DFT results

the reaction Ta(N(CH3)2)5* → Ta(N(CH3)2)4* + N(CH3)2* on Al-terminated Al3Ta(110)
functional: r2SCAN+rVV10//rev-vdW-DF2
remark: this method puts whole depositions too far uphill
ΔE of reaction with adsorbates at infinite separation: -2.08 eV

beta-Si3N4 [P63/m], Cr on Si's site, charge 0, spin 1, about Cs symmetry, nucleus: Si with 4 N at 1.71 to 1.74 Å, 2.94 Å from the atom with the most spin, mean of 4 alike
functional: PBEsol on HSE06 geometries
Voronoi spin population of the atom: 0.010 electrons

α-cristobalite SiO₂(101) surface with 4.9 single silanol groups per nm², Hf atom (in CHCl2HfO2; bonded to 2 O and 2 Cl, and to 2 O of the surface) of the adsorbed product of the step O-HfCl3* + HCOOH → O-HfCl2(O2CH)* + HCl (earlier: HfCl4 binds at O-H and loses Cl as HCl), coverage 0.61 per nm²
functional: HSE06 ΔSCF on r2SCAN+rVV10 geometries
remark: not checked against measurements; the product may have lower forms; less sure for a transition metal in a compound
Hf 4f7/2 XPS peak shift in binding energy, referenced to Hf with 4 bonded Cl neighbours in HfCl₄ vapour: -0.86 eV

aqueous conversion of [MoO3Cl]⁻ (tetrahedral, singlet) to [MoO2Cl(OH)2]⁻ (trigonal bipyramidal, singlet), balanced by liquid water
functional: r2SCAN-D4/SMD//B3LYP-D4 with no outer waters
remark: not checked against measurements
standard Gibbs energy change (ΔG°, 25 °C): 16.5 kJ/mol

W on Se's site in free-standing monolayer WSe2 (2H) under 2% biaxial tension
functional: r2SCAN+rVV10 + SOC
remark: such values missed their lab check
E(+2/+1) - E_VBM: -0.76 eV
E_CBM - E(+2/+1): 1.93 eV
vacuum-aligned ε(+2/+1): -5.93 eV
E(+1/0) - E_VBM: 0.14 eV
E_CBM - E(+1/0): 1.02 eV
vacuum-aligned ε(+1/0): -5.02 eV

the aqueous cleavage of the Si-O bond of Si(OSiH3)2(NH2)-OSiH3 (a cluster model of silicon oxynitride) by water (helped by H3PO4), 3 further explicit waters, etchant at 1 mol/L, associative path
functional: PBE0-D3(BJ)/SMD//B3LYP-D4
remark: this method missed its lab check
Gibbs free energy barrier at 25 °C (largest rise from the reactants or any preceding minimum): 33.3 kJ/mol
log10(k_Eyring/s⁻¹) per bond at 25 °C with 1 mol/L etchant: 7.0

diamond-cubic Ge [Fd-3m], Zn on Ge's site, charge -2, no free-carrier scattering
functional: HSE06 (partly with r2SCAN force constants) + T-matrix and Boltzmann transport
remark: the same calculation in r2SCAN missed its lab check on dopants that give free carriers
300 K lattice thermal conductivity at a defect density of 1E17 cm-3: 66.5 W/mK
κ_lat(300 K) at a defect concentration of 1×10¹⁸ cm⁻³: 66.1 W/mK
κ_L at 300 K with 1 × 10¹⁹ defects/cm³: 63.3 W/mK
κ_latt(300 K) at a defect concentration of 1×10²⁰ cm⁻³: 49.5 W/mK
lattice thermal conductivity (LTC) with 1 × 10^21 defects/cm^3 at T = 300 K: 25.9 W/mK

corundum (aluminium oxide), Feᵢ center, charge +3, spin 1/2, about Ci symmetry, nucleus: Al with 6 O at 1.80 to 2.10 Å, 2.85 Å from the atom with the most spin, mean of 2 alike, the lower in isotropic coupling's size of 2 such
functional: hybrid DFT (HSE06)
remark: the isotropic part lacks core polarization
principal ²⁷Al hyperfine coupling of smallest magnitude: 2.02 MHz
intermediate-magnitude principal value of the ²⁷Al hyperfine tensor: 2.10 MHz
largest-magnitude principal component of A(²⁷Al): 5.16 MHz

amorphous SiCN:H with a hydrogen content of 21 at.% (simulation cell Si₄₆N₃₂C₂₆H₂₈), reaction Si-C + H2O → Si-OH + H-C of one molecule with one Si-C bond, at one 1.9 Å bond picked as typical, with the attacked Si bonded to 2 N and 2 C, and the leaving C to 2 H and 2 Si at angles of 107°, 110° and 112° to the bond
functional: transition-state theory on r2SCAN+rVV10
remark: not checked against measurements; the glass is a bond-switching model; other bonds change too; this glass's gap and easiest reactions may be those of defects; may be several orders of magnitude too high; includes the molecule's move from another atom, where it may react more easily; no tunnelling or back reaction
decadic logarithm of the rate coefficient in s⁻¹ for a molecule in the site neighbouring the bond at 25 °C: -10.2

CO2 adsorbed on amorphous InGaZnO4 with 6.9 OH per nm², coverage 0.86 per nm², intact
functional: RPBE-D3//r2SCAN+rVV10
remark: not checked against measurements; one small patch, and a learned potential made the glass; the surface is metastable, as it has a lower form; at best metastable, as a reacted form is lower in r2SCAN+rVV10; a bond of the surface opens
adsorption energy (negative if bound): -0.41 eV

thermal-mode ALD Mo on Mo(110) (precursor: Mo(CH₂CHCHCH₂)₃, co-reactant: N₂H₄), doses: 10 Pa for 2 s then 100 Pa for 10 s, with 5 s purges
functional: a mean-field microkinetic model on RPBE//rev-vdW-DF2 (worse than guessing on published processes)
remark: this model missed its lab check; the precursor already loosens a ligand as it lands; the model has no sink for the precursor's carbon, so any that stays limits growth; saturation is unsure, as dense layers rebuild the surface; no growth of Mo, with solid C favoured; that may be false, as this functional puts deposition too far uphill
net Mo deposition per ALD cycle at 200 °C: 0.00 atoms/nm²
net Mo deposition per ALD cycle at 300 °C: 0.00 atoms/nm²
net Mo deposition per ALD cycle at 400 °C: 0.011 atoms/nm²

α-AlF3(01-12) with one added AlF3 unit, reaction AlH2* + F* + H2(g) → AlH3* + HF(g) at the added Al atom (originally bonded to 5 F), 1.92 nm² cell
functional: HSE06-D3(BJ)//r2SCAN+rVV10
remark: not checked against measurements; a state may be metastable
energy of reaction for ligand uptake: 2.11 eV

pseudomorphic vanadium on a single layer of MoS₂
functional: DFT-PBEsol
remark: the same calculation in r2SCAN+rVV10 missed its lab check on wetting
formation energy per atom of monolayer 1 relative to the unstrained bulk metal (negative = wetting): 1.48 eV
layer-resolved formation energy per atom, ML 2, relative to unstrained bulk metal: 0.39 eV
layer-resolved formation energy per atom, ML 3, relative to unstrained bulk metal: 0.45 eV
change in surface energy on adding the first monolayer, relative to the bulk metal: 2.77 J m-2

AlH(CH₃)₂Cl* → Al(CH₃)₂Cl* + H* on Al/Sc-terminated Al₃Sc(111)
functional: RPBE//rev-vdW-DF2
remark: this method puts whole depositions too far uphill
ΔE of reaction with adsorbates at infinite separation: -0.25 eV

interstitial H in amorphous Ga-Zn oxide (Ga:Zn = 1:5), 150-atom sample no. 4, Fermi level at the conduction band minimum, against ½H2
functional: HSE06 (relaxed in HSE06)
remark: a learned potential made the glass; the activation energy is too high, to judge by measurements
E_f + E_m (lowest formation energy, long-range migration barrier), q = +1: 0.37 eV

gaseous BCl3(NMe3), name: trichloro(trimethylamine)boron
functional: ωB97X-D3(BJ)
net Hirshfeld charge on the B atom: 0.08 e
net charge on each Cl atom from Hirshfeld population analysis: -0.16 e
Hirshfeld charge on the trimethylamine ligand: 0.39 e